an optimally tuned hybrid (PBE-based) predicts that PbMg$_{24}$Zn$_7$O$_{32}$ (lead magnesium zinc oxide) (Pm$\bar{3}$m, no. 221) has an optimally tuned α$_{SR}$ of 30.2 % and a position variance ⟨r²⟩ − ⟨r⟩² of the tuning Wannier function of 0.89 Å².